Computed values

formula	symmetry	method	result
Ba3NiO4	R3c, rhombohedral	HSE06, on the structure from r²SCAN	optical dielectric constant 3.92
Sr3Al2O6	I4/mmm, tetragonal	PBE0	optical dielectric constant 3.28; lowest zone-center optical phonon frequency 100 cm⁻¹; highest Γ-point phonon frequency including LO–TO splitting 776 cm⁻¹
HoAgTe2	P-42_1m, tetragonal	HSEsol	optical dielectric constant 9.56; lowest zone-center optical phonon frequency 43 cm⁻¹; highest Γ-point phonon frequency including LO–TO splitting 172 cm⁻¹
SrCa4O5	C2/m, monoclinic	r²SCAN0	optical dielectric constant 3.22; lowest zone-center optical phonon frequency 135 cm⁻¹; highest Γ-point phonon frequency including LO–TO splitting 573 cm⁻¹
SnWO4	Pnna, orthorhombic	r²SCAN	optical dielectric constant 6.39; frequency of the lowest-lying optical mode -11 cm⁻¹; highest Γ-point phonon frequency including LO–TO splitting 974 cm⁻¹
Cu11V6O26	P-1, triclinic	PBEsol+U, on the structure from r²SCAN+U	optical dielectric constant 5.74
CaMg3SiN4	I41/a	r²SCANh	optical dielectric constant 4.42; lowest zone-center optical phonon frequency 87 cm⁻¹; highest Γ-point phonon frequency including LO–TO splitting 918 cm⁻¹
YZrF7	P2_1, monoclinic	r²SCAN0	optical dielectric constant 2.09; lowest zone-center optical phonon frequency 36 cm⁻¹; highest Γ-point phonon frequency including LO–TO splitting 653 cm⁻¹
LaGaTeO6	P312, trigonal	r²SCAN	optical dielectric constant 3.66; lowest zone-center optical phonon frequency 120 cm⁻¹; highest Γ-point phonon frequency including LO–TO splitting 739 cm⁻¹; lowest IR-active phonon frequency 120 cm⁻¹; static birefringence Δn(0) 0.202
HfZr3O8	I-42m, tetragonal	PBE0	optical dielectric constant 4.64; lowest zone-center optical phonon frequency 72 cm⁻¹; highest Γ-point phonon frequency including LO–TO splitting 751 cm⁻¹
Bi24Ta2O41	P222, orthorhombic	r²SCAN	optical dielectric constant 5.53; lowest zone-center optical phonon frequency 22 cm⁻¹; highest Γ-point phonon frequency including LO–TO splitting 830 cm⁻¹; average polar-mode frequency ⟨ω⟩ 43 cm⁻¹
Na4Mn3Sb2O10	P-1, triclinic	HSE06, on the structure from r²SCAN+U	optical dielectric constant 3.38